Compound & Space group & System & measured & Functional & Result \\
\hline
Hf1 Pt1 Se2 Te2 & P$\bar{3}$m1, No. 164 & - & - & r²SCAN+rVV10 & density of states within about 0.4 eV of the Fermi level 0.168 states/eV per atom \\
Ge4 La3 Pd4 & C2/m, No. 12 & - & - & HSE06 & density of states within about 0.4 eV of the Fermi level 0.498 states/eV per atom \\
Al1 Ca2 Ge4 Pt3 & P$\bar{4}$m2, No. 115 & neutral missing Pt atom (5-fold site), cell size N$_{atoms}$ = 30 & - & r2SCAN & density of states within about 0.4 eV of the Fermi level 0.365 states/eV per atom \\
fcc iron & - & - & ordered moment = 0.7 μB (γ, for Fe, neutron diffraction) & LDA (VWN) & density of states within about 0.4 eV of the Fermi level 1.562 states/eV per atom; spin polarisation near the Fermi level -30.36 %; largest spin moment on one atom 2.567 μB \\
B4 Fe1 Nb1 & P6/mmm, No. 191 & - & - & AM05 & density of states within about 0.4 eV of the Fermi level 0.375 states/eV per atom \\
Ba1 Bi3 Pd2 & R$\bar{3}$m, No. 166 & neutral missing Ba atom, cell size N$_{atoms}$ = 24 & - & HSE06 & density of states within about 0.4 eV of the Fermi level 0.365 states/eV per atom \\
Sn3 Ti5 & P6$_3$/mcm, No. 193 & La substituting for Ti (15-fold site), 1 out of 20 & - & HSE06 & density of states within about 0.4 eV of the Fermi level 0.540 states/eV per atom \\
BaNiPtP3 & P21/c & - & - & PBEsol & density of states within about 0.4 eV of the Fermi level 0.269 states/eV per atom; energy of mixing from BaPt2P3 and BaNi2P3 in the P21/c structure 26.78 meV/atom \\